DFT results

Task: estimate the r2SCAN+rVV10 result for Sb₃O₂S₃ (I4/mmm).
Answer: Sb 5s projected DOS at the Fermi level (states/eV per Sb atom) 0.007, Sb 5p projected DOS at the Fermi level (states/eV per Sb atom) 0.008, O 2p projected DOS at the Fermi level (states/eV per O atom) 0.008 and S 3p projected DOS at the Fermi level (states/eV per S atom) 0.015

Task: estimate the r2SCAN+rVV10 result for Cs₃MgBr₆ (Cmc2₁).
Answer: Br 4p projected DOS at the Fermi level (states/eV per Br atom) 0.075

Task: estimate the r2SCAN result for Y₂Pd₄ZnAl₃ (P-4m2).
Answer: Y 4d projected DOS at the Fermi level (states/eV per Y atom) 1.06, Pd 4d projected DOS at the Fermi level (states/eV per Pd atom) 0.28, Zn 3d projected DOS at the Fermi level (states/eV per Zn atom) 0.013 and Al 3p projected DOS at the Fermi level (states/eV per Al atom) 0.68

Q: What does r2SCAN give for Ba₂LaPt₄Sn₃ (P-4m2)?
A: The Ba 5d projected DOS at the Fermi level (states/eV per Ba atom) is 0.52, the La 5d projected DOS at the Fermi level (states/eV per La atom) is 0.58, the La 4f projected DOS at the Fermi level (states/eV per La atom) is 0.070, the Pt 5d projected DOS at the Fermi level (states/eV per Pt atom) is 0.23, the Sn 5s projected DOS at the Fermi level (states/eV per Sn atom) is 0.040 and the Sn 5p projected DOS at the Fermi level (states/eV per Sn atom) is 0.52.

Task: estimate the r2SCAN result for TaAl (Cmcm).
Answer: Ta 5d projected DOS at the Fermi level (states/eV per Ta atom) 0.74 and Al 3p projected DOS at the Fermi level (states/eV per Al atom) 0.16

Task: estimate the r2SCAN result for Ti₃CoC (Cmcm).
Answer: Ti 3d projected DOS at the Fermi level (states/eV per Ti atom) 0.72, Co 3d projected DOS at the Fermi level (states/eV per Co atom) 0.43 and C 2p projected DOS at the Fermi level (states/eV per C atom) 0.092

Task: estimate the r2SCAN result for Co7Al3 (C2/m).
Answer: Co 3d projected DOS at the Fermi level (states/eV per Co atom) 0.58 and Al 3p projected DOS at the Fermi level (states/eV per Al atom) 0.18

Task: estimate the r2SCAN result for Y₃Mg₃Ag₂Au (P-62m).
Answer: Y 4d projected DOS at the Fermi level (states/eV per Y atom) 1.46, Ag 4d projected DOS at the Fermi level (states/eV per Ag atom) 0.059 and Au 5d projected DOS at the Fermi level (states/eV per Au atom) 0.066

Task: estimate the r2SCAN result for MgZn2-type CeOs₂.
Answer: Ce 5d projected DOS at the Fermi level (states/eV per Ce atom) 0.40, Ce 4f projected DOS at the Fermi level (states/eV per Ce atom) 1.09 and Os 5d projected DOS at the Fermi level (states/eV per Os atom) 0.69

Task: estimate the r2SCAN result for YRhGa4Al (P4/mmm).
Answer: Y 4d projected DOS at the Fermi level (states/eV per Y atom) 0.31, Rh 4d projected DOS at the Fermi level (states/eV per Rh atom) 0.28, Ga 4s projected DOS at the Fermi level (states/eV per Ga atom) 0.040, Ga 4p projected DOS at the Fermi level (states/eV per Ga atom) 0.20 and Al 3p projected DOS at the Fermi level (states/eV per Al atom) 0.19

Task: estimate the r2SCAN result for Y4ZnSn3 (Pmm2).
Answer: Y 4d projected DOS at the Fermi level (states/eV per Y atom) 0.96, Zn 3d projected DOS at the Fermi level (states/eV per Zn atom) 0.013, Sn 5s projected DOS at the Fermi level (states/eV per Sn atom) 0.007 and Sn 5p projected DOS at the Fermi level (states/eV per Sn atom) 0.22

Q: What does r2SCAN give for ZrPdAl (P6₃/mmc)?
A: The Zr 4d projected DOS at the Fermi level (states/eV per Zr atom) is 0.84, the Pd 4d projected DOS at the Fermi level (states/eV per Pd atom) is 0.23 and the Al 3p projected DOS at the Fermi level (states/eV per Al atom) is 0.36.

Task: estimate the r2SCAN result for Ta5Cr4Ru (P4/mmm).
Answer: Ta 5d projected DOS at the Fermi level (states/eV per Ta atom) 0.31, Cr 3d projected DOS at the Fermi level (states/eV per Cr atom) 0.79 and Ru 4d projected DOS at the Fermi level (states/eV per Ru atom) 0.23

Q: What does r2SCAN give for YCrAl11 (C2/m)?
A: The Y 4d projected DOS at the Fermi level (states/eV per Y atom) is 0.61, the Cr 3d projected DOS at the Fermi level (states/eV per Cr atom) is 0.94 and the Al 3p projected DOS at the Fermi level (states/eV per Al atom) is 0.20.

Task: estimate the r2SCAN result for TaW2 (Cmcm).
Answer: Ta 5d projected DOS at the Fermi level (states/eV per Ta atom) 0.31 and W 5d projected DOS at the Fermi level (states/eV per W atom) 0.29

Task: estimate the r2SCAN result for Y5Rh6Zn (Immm).
Answer: Y 4d projected DOS at the Fermi level (states/eV per Y atom) 0.25, Rh 4d projected DOS at the Fermi level (states/eV per Rh atom) 0.18 and Zn 3d projected DOS at the Fermi level (states/eV per Zn atom) 0.005

Task: estimate the r2SCAN+rVV10 result for Zr₂PS₂ (R-3m).
Answer: Zr 4d projected DOS at the Fermi level (states/eV per Zr atom) 0.60, P 3p projected DOS at the Fermi level (states/eV per P atom) 0.083 and S 3p projected DOS at the Fermi level (states/eV per S atom) 0.16

Q: What does r2SCAN give for Cu₅GaAl₂ (I4/mmm)?
A: The Cu 3d projected DOS at the Fermi level (states/eV per Cu atom) is 0.063, the Ga 4s projected DOS at the Fermi level (states/eV per Ga atom) is 0.045, the Ga 4p projected DOS at the Fermi level (states/eV per Ga atom) is 0.31 and the Al 3p projected DOS at the Fermi level (states/eV per Al atom) is 0.22.

Task: estimate the r2SCAN result for Sc₂WRu₃ (Cmmm).
Answer: Sc 3d projected DOS at the Fermi level (states/eV per Sc atom) 0.12, W 5d projected DOS at the Fermi level (states/eV per W atom) 0.46 and Ru 4d projected DOS at the Fermi level (states/eV per Ru atom) 0.18

Task: estimate the r2SCAN result for LaZn₃Ga₃ (P2₁/m).
Answer: La 5d projected DOS at the Fermi level (states/eV per La atom) 0.45, La 4f projected DOS at the Fermi level (states/eV per La atom) 0.11, Zn 3d projected DOS at the Fermi level (states/eV per Zn atom) 0.010, Ga 4s projected DOS at the Fermi level (states/eV per Ga atom) 0.040 and Ga 4p projected DOS at the Fermi level (states/eV per Ga atom) 0.29

Task: estimate the r2SCAN result for ScZrAl₂ (Cmmm).
Answer: Sc 3d projected DOS at the Fermi level (states/eV per Sc atom) 0.84, Zr 4d projected DOS at the Fermi level (states/eV per Zr atom) 0.93 and Al 3p projected DOS at the Fermi level (states/eV per Al atom) 0.27

Task: estimate the r2SCAN result for Sc5Ga2Si (I4/mcm).
Answer: Sc 3d projected DOS at the Fermi level (states/eV per Sc atom) 1.08, Ga 4s projected DOS at the Fermi level (states/eV per Ga atom) 0.015, Ga 4p projected DOS at the Fermi level (states/eV per Ga atom) 0.22 and Si 3p projected DOS at the Fermi level (states/eV per Si atom) 0.061

Task: estimate the r2SCAN result for LaPd₄B (P6/mmm).
Answer: La 5d projected DOS at the Fermi level (states/eV per La atom) 0.40, La 4f projected DOS at the Fermi level (states/eV per La atom) 0.047, Pd 4d projected DOS at the Fermi level (states/eV per Pd atom) 0.15 and B 2p projected DOS at the Fermi level (states/eV per B atom) 0.29

Task: estimate the r2SCAN result for MgV2Pd8 (C2/m).
Answer: V 3d projected DOS at the Fermi level (states/eV per V atom) 1.89 and Pd 4d projected DOS at the Fermi level (states/eV per Pd atom) 0.41

Task: estimate the r2SCAN result for Hf₂Mo₃Si₄ (P2₁/c).
Answer: Hf 5d projected DOS at the Fermi level (states/eV per Hf atom) 0.54, Mo 4d projected DOS at the Fermi level (states/eV per Mo atom) 1.13 and Si 3p projected DOS at the Fermi level (states/eV per Si atom) 0.12

Task: estimate the r2SCAN result for SrMg₂PtGa (I4mm).
Answer: Sr 4d projected DOS at the Fermi level (states/eV per Sr atom) 0.54, Pt 5d projected DOS at the Fermi level (states/eV per Pt atom) 0.18, Ga 4s projected DOS at the Fermi level (states/eV per Ga atom) 0.045 and Ga 4p projected DOS at the Fermi level (states/eV per Ga atom) 1.05

Task: estimate the r2SCAN result for Ba₄Pt₂Zn (Cm).
Answer: Ba 5d projected DOS at the Fermi level (states/eV per Ba atom) 0.75, Pt 5d projected DOS at the Fermi level (states/eV per Pt atom) 0.084 and Zn 3d projected DOS at the Fermi level (states/eV per Zn atom) 0.004

Q: What does r2SCAN give for V₂MnFe (P4/mmm)?
A: The V 3d projected DOS at the Fermi level (states/eV per V atom) is 0.41, the Mn 3d projected DOS at the Fermi level (states/eV per Mn atom) is 0.23 and the Fe 3d projected DOS at the Fermi level (states/eV per Fe atom) is 0.16.

Task: estimate the r2SCAN result for MgRhPdZn (F-43m).
Answer: Rh 4d projected DOS at the Fermi level (states/eV per Rh atom) 0.52, Pd 4d projected DOS at the Fermi level (states/eV per Pd atom) 0.17 and Zn 3d projected DOS at the Fermi level (states/eV per Zn atom) 0.009

Q: What does r2SCAN give for Co₂In₉ (P2₁/c)?
A: The Co 3d projected DOS at the Fermi level (states/eV per Co atom) is 0.74, the In 5s projected DOS at the Fermi level (states/eV per In atom) is 0.070 and the In 5p projected DOS at the Fermi level (states/eV per In atom) is 0.19.

Task: estimate the r2SCAN result for ScMnNiP₂ (I-4m2).
Answer: Sc 3d projected DOS at the Fermi level (states/eV per Sc atom) 0.45, Mn 3d projected DOS at the Fermi level (states/eV per Mn atom) 0.54, Ni 3d projected DOS at the Fermi level (states/eV per Ni atom) 0.30 and P 3p projected DOS at the Fermi level (states/eV per P atom) 0.092

Q: What does r2SCAN give for La₂Ni₃PtAs₄ (P-4m2)?
A: The La 5d projected DOS at the Fermi level (states/eV per La atom) is 0.30, the La 4f projected DOS at the Fermi level (states/eV per La atom) is 0.079, the Ni 3d projected DOS at the Fermi level (states/eV per Ni atom) is 0.51, the Pt 5d projected DOS at the Fermi level (states/eV per Pt atom) is 0.37, the As 4s projected DOS at the Fermi level (states/eV per As atom) is 0.024 and the As 4p projected DOS at the Fermi level (states/eV per As atom) is 0.26.